{"formula": "beta-Si3N4", "sg": "P63/m", "case": "As on N's site, charge +1, spin 1/2, on the N site with 3 Si at a mean 1.73 Å, about C3h symmetry, nucleus: N with 3 Si at 1.77 Å, 2.79 Å from the atom with the most spin, mean of 2 alike", "xc": "PBEsol on HSE06 geometries", "remark": "this charge is never the stable one", "¹⁴N isotropic hyperfine coupling constant [MHz]": 16.5, "¹⁴N anisotropic hyperfine constant b (A∥ = a + 2b) [MHz]": 6.17, "¹⁴N NQCC [MHz]": -1.62, "Voronoi spin population of the atom [electrons]": 0.125}